Computed values

bare amorphous HfO₂ plus 2.5 HCl/nm², recoil ejection of Hf from the surface, kick along the outward normal to the Hf atom, which has 5 Hf-O and 2 Hf-Cl bonds to the surface and lies 1.56 Å below the highest atom, 1.19 nm² cell at 0 K | RPBE on r²SCAN geometries (remark: not checked against measurements; a learned potential made the glass) | E_removal (neutral Hf to infinite separation, unrelaxed) 21.19 eV